DFT results

Hf on Ga's site near the interface of amorphous HfO2 on amorphous InGaZnO4, 2.2 Å into the amorphous InGaZnO4 from interface 1, at a site bonded to 5 O, Fermi level at the VBM of amorphous InGaZnO4, against hcp Hf and α-Ga
functional: HSE06
remark: one site in one model; a hybrid's energy for a metal is a doubtful reference; not checked against measurements
formation energy (charge +1): -7.13 eV

Zn4SeS3 in P-43m, germanium replacing sulfur, atomically ordered alloy, growth limit most favourable to defect formation, germanium and sulfur chemical potentials of 0 and -1.97 eV, respectively, measured from the elements
functional: r2SCAN with HSE06 band edges
remark: an unsure finite-size correction; not checked against measurements
formation energy with Fermi level at valence band top (charge +4): 0.27 eV

t-phase Hf0.5Zr0.5O2 (P42/nmc) with 3.12% Mg (cation-site basis) and 1.56% compensating O vacancies (O-site basis), film constrained in plane to the (001) net of the polar phase, biaxially strained by +1%, own lowest-energy orientation, alloy modeled by one Zr16Hf15MgO63 SQS
functional: PBEsol
remark: the same calculation in r2SCAN+rVV10 missed its lab check; the tetragonal cell is distorted, and is tetragonal only on average
energy relative to the polar Pca21 film: 43.1 meV per formula unit

In on Si's site with added H near the interface of Si3N4 on Si(001), 3.9 Å into the Si from interface 1
functional: HSE06
remark: one site in one model; not checked against measurements
passivation reaction energy (negative if exothermic) exchanging atoms with H2 molecules (Fermi level at mid-gap of Si): -0.52 eV